Computed values

hybrid DFT (HSE06) gives V_O with added H near the a-Al2O3/a-SiO2 interface (0.6 Å into the amorphous Al2O3 from interface 1) (remark: one site in one model; one charge is only metastable; the glass itself may hold the carrier; includes a wider rearrangement of the stack; this method missed its lab check) a transition level above valence band of amorphous Al2O3 (+1/0) of 5.87 eV.